Simulation summary

Calculations on Sc₃Pd₂Al₉ [Immm, no. 71] with r2SCAN yield a real permittivity ε′ at 633 nm of -1.6 and an ε2 at 633 nm of 25.

Calculations on Heusler Ru₂TaGa [Fm-3m, no. 225] with r2SCAN yield a real permittivity ε′ at 633 nm of 27 and an ε2 at 633 nm of 19.